Calculated properties

amorphous InGaZnO4 of low density (5.24 g/cm³), O atom (bonded to 1 In, 1 Ga and 1 Zn at 1.81 to 2.08 Å), defect-free, quenched sample 4
functional: LAK on r²SCAN geometries
remark: such values missed their lab check; a learned potential made the glass
quadrupole coupling C_Q of ¹⁷O: 5.80 MHz